First-principles data

With harmonic transition-state theory on r2SCAN+rVV10//rev-vdW-DF2, we obtain for SiBr₂Cl₂_ads → SiBrCl₂_ads + Br_ads on silicon-terminated Mo₅Si₃(110) (remark: the same calculation in rev-vdW-DF2 missed its lab check on barriers; DFT didn't follow the whole path) a base-10 logarithm of the forward reaction rate constant in s⁻¹ at 200 °C of 7.6, a base-10 logarithm of the forward reaction rate constant in s⁻¹ at 300 °C of 8.5, a base-10 logarithm of the forward reaction rate constant in s⁻¹ at 400 °C of 9.2, a log10 k_b (s⁻¹ per site, unit coverages) at 300 °C of -6.8 and a log₁₀ of the surface reaction probability per collision from the gas phase at 300 °C of -4.4. Calculations on SiHCl* decomposition to SiCl* + H* on the Si termination of C49-TiSi₂(021) in the a < c < b cell setting with harmonic transition-state theory on r2SCAN+rVV10//rev-vdW-DF2 (remark: the same calculation in rev-vdW-DF2 missed its lab check on barriers) yield a base-10 logarithm of the forward reaction rate constant in s⁻¹ at 200 °C of 9.9, a base-10 logarithm of the forward reaction rate constant in s⁻¹ at 300 °C of 10.4, a base-10 logarithm of the forward reaction rate constant in s⁻¹ at 400 °C of 10.9 and a log10 k_b (s⁻¹ per site, unit coverages) at 300 °C of 5.8. With harmonic transition-state theory on RPBE//rev-vdW-DF2, we obtain for the reaction Ru(C2H5)Cp(CO)2* → Ru(CH3CH)Cp(CO)2* + H* on Ru(0001) precovered with 3.8 NH per nm² (simulation cell of 1.59 nm² in the surface plane) (remark: may be too fast, as any rise to the separated fragments isn't counted; the reactant is unbound in this method, so this means little) a base-10 logarithm of the forward reaction rate constant in s⁻¹ at 200 °C of 7.7, a base-10 logarithm of the forward reaction rate constant in s⁻¹ at 300 °C of 8.7 and a base-10 logarithm of the forward reaction rate constant in s⁻¹ at 400 °C of 9.5. With harmonic transition-state theory on optB88-vdW//rev-vdW-DF2, we obtain for the reaction Rh(hfac)(CO)2* + O* → Rh(CO)2* + CF3C(O)2CHC(CF3)O* on Rh(111) (hfac: hexafluoroacetylacetonate) (remark: the same calculation in rev-vdW-DF2 missed its lab check on barriers; the saddle is only one stage's, and another may be higher; DFT didn't follow the whole path) a log10 of the forward rate constant in s⁻¹ at 200 °C, per site at unit coverages of -1.7, a log10 of the forward rate constant in s⁻¹ at 300 °C, per site at unit coverages of 0.8, a log10 of the forward rate constant in s⁻¹ at 400 °C, per site at unit coverages of 2.5 and a log10 k_b (s⁻¹ per site, unit coverages) at 300 °C of 10.2. With harmonic transition-state theory on rev-vdW-DF2, we obtain for the reaction Al(CH3)(Cp)* → Al(Cp)* + CH3* on Al-terminated Al3Ti(110) (remark: this method missed its lab check on barriers) a base-10 logarithm of the forward reaction rate constant in s⁻¹ at 200 °C of 11.6, a base-10 logarithm of the forward reaction rate constant in s⁻¹ at 300 °C of 11.8, a base-10 logarithm of the forward reaction rate constant in s⁻¹ at 400 °C of 12.0 and a log10 k_b (s⁻¹ per site, unit coverages) at 300 °C of 11.3. With harmonic transition-state theory on RPBE//rev-vdW-DF2, we obtain for the reaction Zr(CH3)* → Zr(CH2)* + H* on Si-terminated ZrSi2(021) (axes c < a < b) (remark: the barrier may be too low, as DFT didn't follow the whole path) a base-10 logarithm of the forward reaction rate constant in s⁻¹ at 200 °C of -2.2, a base-10 logarithm of the forward reaction rate constant in s⁻¹ at 300 °C of 0.1, a base-10 logarithm of the forward reaction rate constant in s⁻¹ at 400 °C of 1.7 and a log10 k_b (s⁻¹ per site, unit coverages) at 300 °C of 4.4. With harmonic transition-state theory on RPBE//rev-vdW-DF2, we obtain for SiH₂Br₂* → SiH₂Br* + Br* on W(110) (remark: it probably has a faster way to split; further bonds break past the saddle) a base-10 logarithm of the forward reaction rate constant in s⁻¹ at 200 °C of 10.5, a base-10 logarithm of the forward reaction rate constant in s⁻¹ at 300 °C of 10.9, a base-10 logarithm of the forward reaction rate constant in s⁻¹ at 400 °C of 11.2, a log10 k_b (s⁻¹ per site, unit coverages) at 300 °C of 1.9 and a log₁₀ of the surface reaction probability per collision from the gas phase at 300 °C of 0.0. Calculations on the reaction SiClN(CH3)2* → N(CH3)2* + SiCl* on Si-terminated IrSi(011) (axes b < a < c) with harmonic transition-state theory on RPBE//rev-vdW-DF2 yield a base-10 logarithm of the forward reaction rate constant in s⁻¹ at 200 °C of 7.6, a base-10 logarithm of the forward reaction rate constant in s⁻¹ at 300 °C of 8.6, a base-10 logarithm of the forward reaction rate constant in s⁻¹ at 400 °C of 9.4 and a log10 k_b (s⁻¹ per site, unit coverages) at 300 °C of 9.2. With harmonic transition-state theory on r2SCAN+rVV10//rev-vdW-DF2, we obtain for the transfer of one hydrogen atom from adsorbed CH₃C(CH)(CH₂)NH₂ to the Mo/N-terminated β-Mo₂N(001) surface to leave adsorbed CH₃C(C)(CH₂)NH₂ (remark: the same calculation in rev-vdW-DF2 missed its lab check on barriers) a base-10 logarithm of the forward reaction rate constant in s⁻¹ at 200 °C of 10.5, a base-10 logarithm of the forward reaction rate constant in s⁻¹ at 300 °C of 11.0, a base-10 logarithm of the forward reaction rate constant in s⁻¹ at 400 °C of 11.3 and a log10 k_b (s⁻¹ per site, unit coverages) at 300 °C of 8.2. Calculations on the reaction Ni(tmeda)Cl2* → NiCl2* + tmeda* on Al/Ni-terminated NiAl(110) (tmeda: tetramethylethylenediamine) with harmonic transition-state theory on rev-vdW-DF2 (remark: this method missed its lab check on barriers; the path may rise further; only an estimate, as no saddle converged) yield a base-10 logarithm of the forward reaction rate constant in s⁻¹ at 200 °C of 8.7, a base-10 logarithm of the forward reaction rate constant in s⁻¹ at 300 °C of 9.5, a base-10 logarithm of the forward reaction rate constant in s⁻¹ at 400 °C of 10.0, a log10 k_b (s⁻¹ per site, unit coverages) at 300 °C of 2.0 and a log₁₀ of the surface reaction probability per collision from the gas phase at 300 °C of 0.0. Calculations on the reaction Ta(NH3)Cl4* → Ta(NH2)Cl4* + H* on N-terminated ε-TaN(10-11) with harmonic transition-state theory on RPBE//rev-vdW-DF2 yield a base-10 logarithm of the forward reaction rate constant in s⁻¹ at 200 °C of 1.6, a base-10 logarithm of the forward reaction rate constant in s⁻¹ at 300 °C of 3.5 and a base-10 logarithm of the forward reaction rate constant in s⁻¹ at 400 °C of 4.9. Calculations on SiHBr₂_ads → SiBr₂_ads + H_ads on silicon-terminated NbSi₂(101̄2) with harmonic transition-state theory on r2SCAN+rVV10//rev-vdW-DF2 (remark: the same calculation in rev-vdW-DF2 missed its lab check on barriers) yield a base-10 logarithm of the forward reaction rate constant in s⁻¹ at 200 °C of 11.3, a base-10 logarithm of the forward reaction rate constant in s⁻¹ at 300 °C of 11.6, a base-10 logarithm of the forward reaction rate constant in s⁻¹ at 400 °C of 11.9 and a log10 k_b (s⁻¹ per site, unit coverages) at 300 °C of 8.4. Calculations on the reaction Mo(PhEt)* + O* → Mo* + cyclo[C(CH2CH3)CHCH(O)CHCHCH]* on Mo(111) (PhEt: ethylbenzene) with harmonic transition-state theory on RPBE//rev-vdW-DF2 (remark: the saddle is only one stage's, and another may be higher; DFT didn't follow the whole path; an earlier saddle may be higher) yield a log10 of the forward rate constant in s⁻¹ at 200 °C, per site at unit coverages of -16.0, a log10 of the forward rate constant in s⁻¹ at 300 °C, per site at unit coverages of -11.0, a log10 of the forward rate constant in s⁻¹ at 400 °C, per site at unit coverages of -7.5 and a log10 k_b (s⁻¹ per site, unit coverages) at 300 °C of 7.2. With harmonic transition-state theory on RPBE//rev-vdW-DF2, we obtain for the reaction SiCl2I2* → SiClI2* + Cl* on Si-terminated hexagonal MoSi2(10-11) (remark: an earlier saddle may be higher; the reactant is unbound in this method, so this means little) a base-10 logarithm of the forward reaction rate constant in s⁻¹ at 200 °C of 4.5, a base-10 logarithm of the forward reaction rate constant in s⁻¹ at 300 °C of 6.1 and a base-10 logarithm of the forward reaction rate constant in s⁻¹ at 400 °C of 7.1. With harmonic transition-state theory on RPBE//rev-vdW-DF2, we obtain for SiBr₃I_ads → SiBr₂I_ads + Br_ads on silicon-terminated TaSi₂(101̄2) (remark: the reactant is unbound in this method, so this means little) a base-10 logarithm of the forward reaction rate constant in s⁻¹ at 200 °C of 7.0, a base-10 logarithm of the forward reaction rate constant in s⁻¹ at 300 °C of 8.0 and a base-10 logarithm of the forward reaction rate constant in s⁻¹ at 400 °C of 8.7. Calculations on HI_ads + O_ads -> OH_ads + I_ads on t-WSi₂(112) (Si-terminated) with harmonic transition-state theory on RPBE//rev-vdW-DF2 (remark: the surface itself rearranges) yield a log10 of the forward rate constant in s⁻¹ at 200 °C, per site at unit coverages of 11.1, a log10 of the forward rate constant in s⁻¹ at 300 °C, per site at unit coverages of 11.2, a log10 of the forward rate constant in s⁻¹ at 400 °C, per site at unit coverages of 11.3 and a log10 k_b (s⁻¹ per site, unit coverages) at 300 °C of -4.7. Calculations on CH₃CH(CH₃)NC(CH₃)N* → CH₃CH(CH₃)NCCH₃* + N* on the Al-terminated θ-CuAl₂(001) surface with harmonic transition-state theory on r2SCAN+rVV10//rev-vdW-DF2 (remark: the same calculation in rev-vdW-DF2 missed its lab check on barriers) yield a base-10 logarithm of the forward reaction rate constant in s⁻¹ at 200 °C of 0.5, a base-10 logarithm of the forward reaction rate constant in s⁻¹ at 300 °C of 2.5, a base-10 logarithm of the forward reaction rate constant in s⁻¹ at 400 °C of 4.0 and a log10 k_b (s⁻¹ per site, unit coverages) at 300 °C of 4.3. Calculations on the reaction CHCHCCHCHO* + O* → CHCHCCHCO* + OH* on Cu(111) with harmonic transition-state theory on optB88-vdW//rev-vdW-DF2 (remark: the same calculation in rev-vdW-DF2 missed its lab check on barriers) yield a log10 of the forward rate constant in s⁻¹ at 200 °C, per site at unit coverages of 2.1, a log10 of the forward rate constant in s⁻¹ at 300 °C, per site at unit coverages of 4.0, a log10 of the forward rate constant in s⁻¹ at 400 °C, per site at unit coverages of 5.4 and a log10 k_b (s⁻¹ per site, unit coverages) at 300 °C of 2.7. With harmonic transition-state theory on r2SCAN+rVV10//rev-vdW-DF2, we obtain for decomposition of adsorbed CH₂OH to adsorbed CH₂ and adsorbed OH on Hf/N-terminated HfN(100) (remark: the same calculation in rev-vdW-DF2 missed its lab check on barriers; the program warned about an electronic state) a base-10 logarithm of the forward reaction rate constant in s⁻¹ at 200 °C of 8.6, a base-10 logarithm of the forward reaction rate constant in s⁻¹ at 300 °C of 9.4, a base-10 logarithm of the forward reaction rate constant in s⁻¹ at 400 °C of 10.0 and a log10 k_b (s⁻¹ per site, unit coverages) at 300 °C of -4.8. Calculations on CH₃N(CH)CCHN(CH₂)CH₂* ⟶ CH₃N(C)CCHN(CH₂)CH₂* + H* at the Ni-terminated (100) facet of δ-phase Ni₂Si (lattice constants b < a < c) with harmonic transition-state theory on RPBE//rev-vdW-DF2 yield a base-10 logarithm of the forward reaction rate constant in s⁻¹ at 200 °C of 3.9, a base-10 logarithm of the forward reaction rate constant in s⁻¹ at 300 °C of 5.5, a base-10 logarithm of the forward reaction rate constant in s⁻¹ at 400 °C of 6.7 and a log10 k_b (s⁻¹ per site, unit coverages) at 300 °C of 9.3. With harmonic transition-state theory on RPBE//rev-vdW-DF2, we obtain for the reaction CH3C(C)CH* → CH3CC* + CH* on Ni(111) a base-10 logarithm of the forward reaction rate constant in s⁻¹ at 200 °C of 2.5, a base-10 logarithm of the forward reaction rate constant in s⁻¹ at 300 °C of 4.4, a base-10 logarithm of the forward reaction rate constant in s⁻¹ at 400 °C of 5.8 and a log10 k_b (s⁻¹ per site, unit coverages) at 300 °C of 3.9. With harmonic transition-state theory on r2SCAN+rVV10//rev-vdW-DF2, we obtain for *CH₃CHC(CH)CHCHCH → *CHCHCHCCH + *CH₃CH on the Si-terminated (111) facet of CoSi₂ (remark: the same calculation in rev-vdW-DF2 missed its lab check on barriers) a base-10 logarithm of the forward reaction rate constant in s⁻¹ at 200 °C of 4.7, a base-10 logarithm of the forward reaction rate constant in s⁻¹ at 300 °C of 6.2, a base-10 logarithm of the forward reaction rate constant in s⁻¹ at 400 °C of 7.3 and a log10 k_b (s⁻¹ per site, unit coverages) at 300 °C of 4.7. With harmonic transition-state theory on rev-vdW-DF2, we obtain for the reaction CH3CH* + O* → CH2CH* + OH* on Ir(111) (remark: this method missed its lab check on barriers) a log10 of the forward rate constant in s⁻¹ at 200 °C, per site at unit coverages of 2.6, a log10 of the forward rate constant in s⁻¹ at 300 °C, per site at unit coverages of 4.4, a log10 of the forward rate constant in s⁻¹ at 400 °C, per site at unit coverages of 5.7 and a log10 k_b (s⁻¹ per site, unit coverages) at 300 °C of 4.3. Calculations on the reaction Al(CH3CH(CH2)CH3)Cl2* → AlCl2* + CH3CH(CH2)CH3* on Al/Ir-terminated IrAl(110) with harmonic transition-state theory on RPBE//rev-vdW-DF2 (remark: an earlier saddle may be higher) yield a base-10 logarithm of the forward reaction rate constant in s⁻¹ at 200 °C of 10.8, a base-10 logarithm of the forward reaction rate constant in s⁻¹ at 300 °C of 11.1, a base-10 logarithm of the forward reaction rate constant in s⁻¹ at 400 °C of 11.2, a log10 k_b (s⁻¹ per site, unit coverages) at 300 °C of 8.0 and a log₁₀ of the surface reaction probability per collision from the gas phase at 300 °C of -0.9.